First-principles data

[DFT-HSE06] YVSe4 in I41/a: cell volume per atom = 24.9 Å^3/atom
[PET-MAD-S 1.6 (machine-learned potential)] MgAg2SiSe4 in I-42m, -3% uniaxial strain along [001]: cell volume per atom = 25.0 Å^3/atom